Q: What does ωB97M-V/SMD//B3LYP-D4 with 12 explicit outer waters give for the ligand-exchange equilibrium [Pt(OH)4(H2O)2] + C6H5N3 ⇌ [Pt(C6H5N3)(OH)4(H2O)] + H2O in water (ligand, in any protonation state: benzotriazole) (remark: not checked against measurements, and ωB97M-V/SMD's mean absolute error on binding constants is 2.5 log units)?
A: The log10 of the equilibrium constant at 25 °C is 7.4 and the standard Gibbs energy of reaction at 25 °C is -42.3 kJ/mol.

Q: What does r2SCAN-D4/SMD//B3LYP-D4 with 12 explicit outer waters give for the ligand-exchange equilibrium [TeO(OH)2(H2O)2] + C2H5NO2 ⇌ [TeO(C2H5NO2)(OH)2(H2O)] + H2O in water (ligand, in any protonation state: glycinate) (remark: not checked against measurements, and ωB97M-V/SMD's mean absolute error on binding constants is 2.5 log units)?
A: The log10 of the equilibrium constant at 25 °C is -1.7.

Q: What does PBE0-D3(BJ)/SMD//B3LYP-D4 with 12 explicit outer waters give for the formation of [TiO(C2H3NO2)(OH)2]²⁻ and 2 H2O from [TiO(OH)4]²⁻ and C2H5NO2 in aqueous solution (ligand, in any protonation state: acetohydroxamate) (remark: not checked against measurements, and ωB97M-V/SMD's mean absolute error on binding constants is 2.5 log units)?
A: The log10 of the equilibrium constant at 25 °C is 7.4.

Q: What does PBE0-D3(BJ)/SMD//B3LYP-D4 with 12 explicit outer waters give for ligand exchange between [Ge(OH)6]²⁻ and C6H6O3 in water (yielding [Ge(C6H5O3)(OH)5]²⁻ + H2O) (ligand, in any protonation state: maltolate) (remark: not checked against measurements, and ωB97M-V/SMD's mean absolute error on binding constants is 2.5 log units)?
A: The log10 of the equilibrium constant at 25 °C is 3.8.

Q: What does DLPNO-CCSD(T)/CBS//B3LYP-D4 plus ωB97M-V/SMD solvation with no outer waters give for [WO4]²⁻(aq) + C6H6O(aq) ⇌ [WO3(C6H5O)(OH)]²⁻(aq) (ligand, in any protonation state: phenolate) (remark: not checked against measurements, and ωB97M-V/SMD's mean absolute error on binding constants is 9.3 log units)?
A: The log10 of the equilibrium constant at 25 °C is -5.6.

Q: What does DLPNO-CCSD(T)/CBS//B3LYP-D4 plus ωB97M-V/SMD solvation with no outer waters give for the formation of [TiO(H3SiO4)2(OH)2]²⁻ and 2 H2O from [Ti(H3SiO4)(OH)5]²⁻ and H4SiO4 in aqueous solution (ligand, in any protonation state: silicate) (remark: not checked against measurements, and ωB97M-V/SMD's mean absolute error on binding constants is 9.3 log units)?
A: The log10 of the equilibrium constant at 25 °C is 12.1.

Q: What does r2SCAN-D4/SMD//B3LYP-D4 with no outer waters give for ligand exchange between [Hf(C2O4)2(OH)2(H2O)]²⁻ and C2H2O4 in water (yielding [Hf(C2O4)3(H2O)2]²⁻ + H2O) (ligand, in any protonation state: oxalate) (remark: not checked against measurements, and ωB97M-V/SMD's mean absolute error on binding constants is 9.3 log units)?
A: The log10 of the equilibrium constant at 25 °C is 13.9.

Task: estimate the r2SCAN-D4/SMD//B3LYP-D4 with no outer waters result for the aqueous equilibrium [TiO(H2O)5]²⁺ + C6H6O ⇌ [Ti(C6H5O)(OH)(H2O)4]²⁺ + H2O (ligand, in any protonation state: phenolate) (remark: not checked against measurements, and ωB97M-V/SMD's mean absolute error on binding constants is 9.3 log units).
Answer: log10 of the equilibrium constant at 25 °C 0.0

Task: estimate the ωB97M-V/SMD//B3LYP-D4 with no outer waters result for the reaction of [WO(OH)3(H2O)2] with C2H2O4 in water to give [WO(C2O4)(OH)(H2O)2] and 2 H2O (ligand, in any protonation state: oxalate) (remark: not checked against measurements, and ωB97M-V/SMD's mean absolute error on binding constants is 9.3 log units).
Answer: log10 of the equilibrium constant at 25 °C 10.0 and standard Gibbs energy of reaction at 25 °C -57.0 kJ/mol

Task: estimate the r2SCAN-D4/SMD//B3LYP-D4 with no outer waters result for the aqueous equilibrium [Hf(OH)2(H2O)6]²⁺ + C9H7NO ⇌ [Hf(C9H6NO)(OH)(H2O)5]²⁺ + 2 H2O (ligand, in any protonation state: 8-hydroxyquinolinate) (remark: not checked against measurements, and ωB97M-V/SMD's mean absolute error on binding constants is 9.3 log units).
Answer: log10 of the equilibrium constant at 25 °C 6.4

Task: estimate the ωB97M-V/C-PCM//B3LYP-D4 with no outer waters result for ligand exchange between [WO4]²⁻ and C4H6O5 in water (yielding [WO2(C4H3O5)(OH)]²⁻ + H2O) (ligand, in any protonation state: L-malate) (remark: not checked against measurements, and ωB97M-V/SMD's mean absolute error on binding constants is 9.3 log units).
Answer: log10 of the equilibrium constant at 25 °C 19.7

Q: What does r2SCAN-D4/SMD//B3LYP-D4 with no outer waters give for the reaction [WO3(OH)]⁻ + C2H4O3 ⇌ [WO2(C2H2O3)(OH)]⁻ + H2O in aqueous solution (ligand, in any protonation state: glycolate) (remark: not checked against measurements, and ωB97M-V/SMD's mean absolute error on binding constants is 9.3 log units)?
A: The log10 of the equilibrium constant at 25 °C is 6.8.

Task: estimate the ωB97M-V/C-PCM//B3LYP-D4 with no outer waters result for the aqueous equilibrium [Zr(OH)4(H2O)2] + C6H9NO6 ⇌ [Zr(C6H6NO6)(OH)(H2O)3] + 2 H2O (ligand, in any protonation state: nitrilotriacetate) (remark: not checked against measurements, and ωB97M-V/SMD's mean absolute error on binding constants is 9.3 log units).
Answer: log10 of the equilibrium constant at 25 °C 23.5

Task: estimate the ωB97M-V/SMD//B3LYP-D4 with 12 explicit outer waters plus a DLPNO-CCSD(T) correction found without them result for the formation of [VO2(C2H5NO2)2(H2O)]⁺ from [VO(C2H5NO2)(OH)2(H2O)2]⁺ and C2H5NO2 in water with loss of 2 H2O (ligand, in any protonation state: glycinate) (remark: not checked against measurements, and ωB97M-V/SMD's mean absolute error on binding constants is 2.5 log units).
Answer: log10 of the equilibrium constant at 25 °C 7.2

Task: estimate the DLPNO-CCSD(T)/CBS//B3LYP-D4 plus ωB97M-V/SMD solvation with no outer waters result for the aqueous equilibrium [TaO(OH)4(H2O)]⁻ + C6H5NO2 ⇌ [TaO(C6H4NO2)(OH)3]⁻ + 2 H2O (ligand, in any protonation state: picolinate) (remark: not checked against measurements, and ωB97M-V/SMD's mean absolute error on binding constants is 9.3 log units).
Answer: log10 of the equilibrium constant at 25 °C 10.3

Task: estimate the ωB97M-V/C-PCM//B3LYP-D4 with no outer waters result for the ligand-exchange equilibrium [Pt(OH)4(H2O)2] + CH3N5 ⇌ [Pt(CH3N5)(OH)4(H2O)] + H2O in water (ligand, in any protonation state: 5-aminotetrazolate) (remark: not checked against measurements, and ωB97M-V/SMD's mean absolute error on binding constants is 9.3 log units).
Answer: log10 of the equilibrium constant at 25 °C 9.6

Task: estimate the DLPNO-CCSD(T)/CBS//B3LYP-D4 plus ωB97M-V/SMD solvation with no outer waters result for the aqueous equilibrium [NbO(C2H4NO2)(OH)2(H2O)] + C2H5NO2 ⇌ [NbO(C2H4NO2)(C2H5NO2)(OH)2] + H2O (ligand, in any protonation state: glycinate) (remark: not checked against measurements, and ωB97M-V/SMD's mean absolute error on binding constants is 9.3 log units).
Answer: log10 of the equilibrium constant at 25 °C 1.4

Task: estimate the r2SCAN-D4/SMD//B3LYP-D4 with no outer waters result for the complex formation equilibrium C2H5NO2 + [Hf(C2H5NO2)(OH)2(H2O)3]²⁺ ⇌ [Hf(C2H4NO2)(C2H5NO2)(OH)(H2O)3]²⁺ + H2O in aqueous medium (ligand, in any protonation state: glycinate) (remark: not checked against measurements, and ωB97M-V/SMD's mean absolute error on binding constants is 9.3 log units).
Answer: log10 of the equilibrium constant at 25 °C 2.9

Task: estimate the ωB97M-V/SMD//B3LYP-D4 with 12 explicit outer waters result for the aqueous equilibrium [Zr(OH)2(H2O)6]²⁺ + C6H5NO2 ⇌ [Zr(C6H4NO2)(OH)(H2O)5]²⁺ + 2 H2O (ligand, in any protonation state: picolinate) (remark: not checked against measurements, and ωB97M-V/SMD's mean absolute error on binding constants is 2.5 log units).
Answer: log10 of the equilibrium constant at 25 °C 4.3 and standard Gibbs energy of reaction at 25 °C -24.6 kJ/mol

Q: What does ωB97M-V/SMD//B3LYP-D4 with 12 explicit outer waters give for the aqueous equilibrium [MoO(OH)3(H2O)] + HSO4⁻ + H⁺ ⇌ [MoO(SO4)(OH)(H2O)3] (ligand, in any protonation state: sulfate) (remark: not checked against measurements, and ωB97M-V/SMD's mean absolute error on binding constants is 2.5 log units)?
A: The log10 of the equilibrium constant at 25 °C is 5.5 and the standard Gibbs energy of reaction at 25 °C is -31.1 kJ/mol.